[rev-vdW-DF2] HoSCl (Pmmn, #59), -0.75% strain applied along the [001] axis: longest distance from Ho to its first shell of neighbours = 2.737 Å, mean transverse strain = 0.079 %